r2SCAN gives Nb4VBi2 (I4/mmm, No. 139) a volume of 21.7 Å³ per atom.
r²SCAN+rVV10 gives Cd4AlCrO(BF4)4F11 (P1, No. 1) a density of 4.11 g/cm³, an energy above competing phases of 68 meV/atom and a cohesive energy of 4.50 eV/atom.
r2SCAN predicts that HfZr2O6 (Pbca) has a computed band gap of 4.19 eV.
r2SCAN predicts that a (211) slab of Ta2WAu (P42/mmc, No. 131) (remark: on (211), O next to Ta, H to Au and Ta) has a barrier to splitting adsorbed H2O in r2SCAN of 0.32 eV, an energy of H2O's fragments side by side in r2SCAN of -2.19 eV and a transition-state energy for splitting H2O in r2SCAN of -0.93 eV.
r²SCAN+rVV10 gives Cs6Ag3Ta2SbTe12 (Fddd, No. 70) a density of 5.43 g/cm³, an energy above competing phases of 14 meV/atom and a cohesive energy of 3.38 eV/atom.
r2SCAN predicts that a (100) slab of FeGa5 (I4/mcm, No. 140) has a surface energy of 0.94 J/m².
r²SCAN+rVV10 predicts that Ba3NiScGeO4 (P4/nmm) has a formation energy of -2.57 eV per atom.
r2SCAN gives Zr4Nb4Si8Sb4Se3S (P4mm, No. 99) a bulk modulus of 125 GPa.
r²SCAN+rVV10 gives the (310) surface of Na2AgAs (Cmcm) a surface energy of 0.68 J/m².
r²SCANh predicts that LiLu15Ti7WO40 (P1, No. 1) has a formation energy of -3.53 eV per atom.
r2SCAN predicts that Zr26Ni27Sn26Sb (F-43m, No. 216) has a magnetic moment of 0.00 μB per atom.
r2SCAN gives AlSnF7 (Imma, No. 74) a density of 3.63 g/cm³, an energy above competing phases of 22 meV/atom and a cohesive energy of 4.60 eV/atom.
r²SCAN+rVV10 gives CoSiN2 (Pna21) a magnetic moment of 0.00 μB per atom.
r²SCAN+rVV10 gives Li2SnF6 (lithium hexafluorostannate) (P-31m, No. 162) a formation energy of -2.93 eV per atom.
HSE06 predicts that GaTiF7 (Imma, No. 74) has a computed band gap of 6.46 eV.
r2SCAN gives GaSn2TaO6 (R3) a magnetic moment of 0.00 μB per atom.